Computed values

At the RPBE ΔSCF on r²SCAN+rVV10 geometries level, an N atom (bonded to 3 F, and to Ir of the surface) of intact adsorbed NF3 on adsorbate-free Ir(111) (coverage 0.98 per nm²) (remark: its lab check passed, but had no case like this; at best metastable, as a reacted form is lower) shows a N 1s core-level binding energy (CLBE, Fermi-level reference, aligned to one measured peak) of 404.76 eV.

According to B2GP-PLYP-D3(BJ)//ωB97X-D3(BJ), the gas-phase dissociative ionization e⁻ + Mo(iPrCp)H2 → MoH2⁺ (rearranged) + iPrCp + 2 e⁻ (remark: not checked against measurements) has a thermochemical threshold at 0 K of 10.64 eV.

At the r²SCAN level, a Zn atom (bonded to 4 O at 1.91 to 2.09 Å) in low-density a-InGaZnO4 (ρ = 5.53 g/cm³) (defect-free, quenched sample 2) (remark: such values missed their lab check; a learned potential made the glass) shows a ⁶⁷Zn quadrupole coupling C_Q (eQV_zz/h) of 24.0 MHz and a quadrupolar asymmetry parameter ηQ of 0.42.

According to ωB97X-D3(BJ), gaseous GaMe2(OSiH3) (name: dimethyl(siloxo)gallium) has a zero-point vibrational energy (ZPVE) of 2.763 eV.

At the RPBE//r²SCAN+rVV10 level, MoOF4 adsorbed on bare C54-phase TiSi2(001) (1.57 nm² cell) (remark: not checked against measurements; a lower, reacted state exists; the slab has a lower form) shows an adsorption energy of the intact molecule, negative when bound of -1.57 eV.

According to a collision-limit estimate on CCSD(T)//PBE0-D3(BJ), the gas-phase reaction SiH3(CH2SiMe3) → SiH3 + CH2SiMe3 (remark: not checked against measurements) has a maximum possible log10 k∞ at 200 °C, k∞ in s⁻¹ of -21.1, a maximum possible log10 k∞ at 300 °C, k∞ in s⁻¹ of -14.1 and a maximum possible log10 k∞ at 400 °C, k∞ in s⁻¹ of -9.1.

According to RPBE ΔSCF on r²SCAN+rVV10 geometries, a Ru atom (bonded to 4 O) of intact adsorbed RuO4 on Ru(0001), with a full layer of H in fcc hollows (coverage 0.99 per nm²) (remark: its lab check passed, but had no case like this; at best metastable, as a reacted form is lower; less sure for a transition metal in a compound) has a Ru 3d5/2 core-level binding energy (CLBE, Fermi-level reference, aligned to one measured peak) of 283.19 eV and a Ru 3d5/2 CLS relative to the substrate component of 3.20 eV.

According to HSE06+rVV10 on r²SCAN+rVV10 geometries, one Sr atom adsorbed on suspended graphene with an SW(55-77) defect (remark: not checked against measurements) has an Eb for penetration through the sheet, from the landing site of 11.01 eV.

According to HSE06 on r²SCAN geometries, an O atom (bonded to 1 In and 2 Ga; 3.53 Å from the defect) at an O vacancy (charge +2; the missing O was bonded to 1 In and 2 Ga; nearest metals Ga at 1.7 Å, Ga at 2.1 Å, In at 2.8 Å, Zn at 3.0 Å and Ga at 3.4 Å) in amorphous In-Ga-Zn-O (In:Ga:Zn = 1:4:1) (remark: such values missed their lab check; a learned potential made the glass) has a ¹⁷O C_Q of 4.57 MHz.

At the B2GP-PLYP-D3(BJ)//ωB97X-D3(BJ) level, the gas-phase dissociative electron attachment e⁻ + GaCl2(SMe) → GaCl2⁻ + SMe (remark: not checked against measurements) shows a thermochemical threshold at 0 K of 0.25 eV.

At the HSE06 ΔSCF level, a Si atom (bonded to 4 O at 1.58 to 1.80 Å; 0.0 Å from the defect's centre; 1.5 Å into the amorphous SiO2 from the interface) at a Si dangling bond (backed by three O) (charge +1; 1.5 Å into the amorphous SiO2 from the interface) in a stack of structural model 2 of SiO2 on (001)-oriented Si (remark: atoms' shifts narrowly missed their lab check; one small model of the interface; the frozen core made Si's shifts 12% too large in test molecules; includes this model's interface dipole) shows a Si 2p binding energy shift with respect to the average in the interior of defect-free silicon of 4.88 eV.

According to B2GP-PLYP-D3(BJ)//ωB97X-D3(BJ), the gas-phase DEA channel HNO3 + e⁻ → NO2⁻ + OH (parent molecule: nitric acid) (remark: not checked against measurements) has a thermochemical threshold at 0 K of -0.21 eV.

According to HSE06 on r²SCAN geometries, an H atom (neighbours Ga at 1.55 Å (which has 3 O); nearest O at 2.48 and 2.64 Å) at an O vacancy holding one H (charge -1; as H on metal; the missing O was bonded to 3 Ga; nearest metals Ga at 1.4 Å, In at 2.1 Å, Zn at 2.4 Å, Ga at 3.3 Å and Ga at 3.4 Å) in amorphous In-Ga-Zn-O (In:Ga:Zn = 1:3:2) (remark: such values missed their lab check, which had only other elements; a learned potential made the glass; metals trap two of the electrons, and in HSE06 such forms are almost never as stable as charge +1) has a quadrupolar coupling C_Q(²H) of 0.075 MHz and a quadrupolar asymmetry parameter ηQ of 0.09.

According to transition-state theory with Eckart tunneling on ωB97M-V//ωB97X-D3(BJ), the vapor-phase reaction of CoCl2(TMEDA) with Si2H6 to form CoHCl(TMEDA) and SiH3SiH2Cl (tmeda: tetramethylethylenediamine) (remark: not checked against measurements) has a log10(k∞/cm³ molecule⁻¹ s⁻¹) at 100 °C of -29.0, a log10(k∞/cm³ molecule⁻¹ s⁻¹) at 200 °C of -26.1, a log10(k∞/cm³ molecule⁻¹ s⁻¹) at 300 °C of -24.1 and a log10(k∞/cm³ molecule⁻¹ s⁻¹) at 400 °C of -22.8.

According to r²SCAN, an ordered alloy with In on 1 of 16 Si sites in Si (space group Fd-3m, No. 227) (neutral Si15In cell of symmetry F-43m, in tension along [111], other stresses relaxed) has an ε_trans (⊥ load, ⊥ [1-10]) at ε_axial = +15% of -2.2 %, an ε_trans (⊥ load, ⊥ [1-10]) at ε_axial = +17.5% of -2.5 %, an ε_trans (⊥ load, ⊥ [1-10]) at ε_axial = +18.8% of -2.7 % and an ε_trans (⊥ load, ⊥ [1-10]) at ε_axial = +20% of -3.1 %.

According to r²SCAN+rVV10, the reaction O-H* + Ru(EtCp)2 → O-Ru(EtCp)* + EtCpH (Ru(EtCp)2 = bis(ethylcyclopentadienyl)ruthenium) at a full inhibitor layer of trimethoxy(phenyl)silane (bound by SiPh(OMe)3 + H* → SiC8H11O2* + CH4O; 2.1 per nm²) on amorphous SiO2 with 4.1 OH per nm² (1.45 nm² cell) (remark: not checked against measurements; one patch of a glass that a learned potential made; the slab has a lower form) has an apparent barrier (transition state vs. separated reactants) of 2.07 eV, an activation energy Ea referenced to the adsorbed state of 2.81 eV, a reaction energy from the separated reactants to the adsorbed products of 1.21 eV and an E(separated products) − E(separated reactants) of 1.86 eV.

According to HSE06+D3(BJ), an O vacancy near the interface of amorphous HfO2 on monolayer WS2 (3.2 Å into the amorphous HfO2 from interface 1, at a site bonded to 3 Hf, Fermi level at the VBM of monolayer WS2, against O2 molecules) (remark: one site in one model; not checked against measurements) has a formation energy for a defect charge of +1 of 3.77 eV and a formation energy for a defect charge of 0 of 6.41 eV.

At the CCSD(T)//ωB97X-D3(BJ) level, the gas-phase ligand exchange Ga(CH3)3 + BH3 → GaH(CH3)2 + BH2CH3 (remark: not checked against measurements) shows an enthalpy change of the reaction at 298 K of -16.3 kJ/mol.

According to r²SCAN + Boltzmann transport with a constant mean free path, Lu5Ir3 (space group P63/mcm) (r2SCAN structure) (remark: this method missed its lab check; the mean Hall coefficient's sign depends on the scattering that is assumed; may not be converged) has a weak-field ordinary Hall coefficient at 295 K with the magnetic field along the a axis of -7.90 ×10⁻¹⁰ m³/C, a low-field ordinary Hall coeff. (295 K, B ∥ c, n-type negative) of 2.55 ×10⁻¹⁰ m³/C and an ordinary Hall coefficient R0 in the weak-field limit at 295 K, averaged over directions (negative for electron-like carriers) of -4.41 ×10⁻¹⁰ m³/C.

According to r²SCAN+rVV10, F adatom on OH/H-terminated GaN(10-10) (one OH per top Ga, one H per top N) (coverage 1.01 per nm²) (remark: a bond of the surface opens) has a deformation energy of the substrate of 3.11 eV, an interaction energy of the strained adsorbate and surface in the distortion/interaction analysis of -5.10 eV, a change in nonlocal dispersion energy on adsorption of -0.09 eV, a change in zero-point energy upon adsorption of 0.06 eV and a harmonic wavenumber of the highest-frequency adsorbate mode of 540 1/cm.

According to r²SCAN+rVV10, wz-AlN:Be,Zr with 12.5% Be and 12.5% Zr as percentages of all cation sites (stress-free, one quasi-random Al36Be6Zr6N48 cell) (remark: not checked against measurements) has a unit-cell edge length a of 3.157 Å and a cell length c of 4.925 Å.

At the RPBE//rev-vdW-DF2 level, CH2CC* → CH2* + C2* over the Si-terminated (011) facet of RhSi (MnP-type structure, b < a < c) (remark: not checked against measurements) shows an energy of reaction with all species adsorbed separately of 0.67 eV.

At the harmonic transition-state theory on r²SCAN+rVV10//rev-vdW-DF2 level, the reaction Cu(hfac)(cod)* → Cu(CF3C(O)CC(CF3)O)(cod)* + H* on Cu(111) (cod: 1,5-cyclooctadiene, hfac: hexafluoroacetylacetonate) (remark: the same calculation in rev-vdW-DF2 missed its lab check on barriers; only an estimate, as no saddle converged) shows a 200 °C forward rate constant, log10(k/s⁻¹) of 5.8, a 300 °C forward rate constant, log10(k/s⁻¹) of 7.0, a 400 °C forward rate constant, log10(k/s⁻¹) of 8.0, a log10 of the reverse rate constant in s⁻¹ at 300 °C, per site at unit coverages of 5.9 and a log10 of the reaction probability per gas-surface collision at 300 °C of 0.0.

At the rev-vdW-DF2 level, HCN* → CH* + N* on TiN(100) (N/Ti-terminated) shows a breaking C-N bond distance at the TS of 2.19 Å, a modulus of the imaginary harmonic frequency of the transition structure on a rigid slab of 365 1/cm, a net atomic Bader charges summed over the adsorbate in the transition state of -0.96 e and a zero-point vibrational energy correction to the forward reaction barrier of -0.03 eV.